At the MS-PBEl level, the (10-11) face of Ir2PdSn4 intermetallic (space group R-3m) (10.8 Å film) shows an electronic density of states near the Fermi level (within about 0.2 eV) of 0.557 states/eV per atom.
At the DFT-r2SCAN level, the (0 1 0) face of Ag4CuIn intermetallic (space group Amm2) (8.8 Å film) (remark: doubtful) shows an electronic density of states near the Fermi level (within about 0.2 eV) of 0.378 states/eV per atom.
At the DFT-HSE06 level, the (100) surface of Y2Au2Bi (space group P4/mbm) (3.9 Å film) shows an electronic density of states near the Fermi level (within about 0.2 eV) of 0.359 states/eV per atom.
According to DFT (LDA), Zr2ZnIn (space group Pmmm) has an electronic density of states near the Fermi level (within about 0.2 eV) of 0.761 states/eV per atom and an avg. Fermi velocity v_F of 3.442 10⁵ m/s.
According to optB86b-vdW, the (0 0 1) face of bct elemental tin (space group I4/mmm) (16.9 Å film) has an electronic density of states near the Fermi level (within about 0.2 eV) of 0.499 states/eV per atom.
According to DFT-PBEsol, NpAs2 (neptunium diarsenide) (space group P4/nmm) has an electronic density of states near the Fermi level (within about 0.2 eV) of 2.205 states/eV per atom, a spin polarisation near the Fermi level of 84.96 % and a maximum spin magnetic moment on a single atom of 2.850 Bohr magnetons. Measurements on it find an ordered moment of 1.45 μB (single crystal, for Np, ferromagnetic phase below 18 K, moments along c, neutron diffraction).
According to HSEsol, a nanosheet of SnZrS2Te2 (space group Pm) (1 layer) has an electronic density of states near the Fermi level (within about 0.2 eV) of 0.224 states/eV per atom.
At the GAM level, the (11-20) surface of Hf3TiBi2P2 (space group P3m1) (3.8 Å film) shows an electronic density of states near the Fermi level (within about 0.2 eV) of 0.647 states/eV per atom.